| compound | symmetry | system | functional | result |
|---|---|---|---|---|
| La₆NS₂Se₃ | C2/m | (010) face, film 6.1 angstroms in thickness | r2SCAN | DOS within ~0.2 eV of EF 0.513 states/eV per atom |
| BFe₂SiY | I4mm | - | MGGAC | DOS within ~0.2 eV of EF 0.528 states/eV per atom; degree of spin polarisation around EF 36.97 %; maximum atom-resolved spin moment 2.338 μB |
| Au₅Cu₃ | P4/mmm | (110) face, film 10.0 angstroms in thickness | AM05 | DOS within ~0.2 eV of EF 0.253 states/eV per atom |
| Ge₂HfTa₂Ti | I4mm | - | r2SCAN | DOS within ~0.2 eV of EF 0.433 states/eV per atom |
| Co₇Rh₃ | Amm2 | - | r2SCAN | DOS within ~0.2 eV of EF 0.774 states/eV per atom; degree of spin polarisation around EF -60.27 %; maximum atom-resolved spin moment 2.049 μB |
| CNNb₂Ta₂ | P3m1 | (112̄0) face, film 9.3 angstroms in thickness | PBEsol | DOS within ~0.2 eV of EF 0.680 states/eV per atom |
| Cu₆TaTi₂ | P6/mmm | (101̄0) face, film 12.6 angstroms in thickness | HSE06 | DOS within ~0.2 eV of EF 0.637 states/eV per atom |
| PtNi2 | C2/m | (100) surface, 7.7 Å film | r2SCAN | DOS within ~0.2 eV of EF 0.774 states/eV per atom; degree of spin polarisation around EF -64.30 %; maximum atom-resolved spin moment 1.094 μB |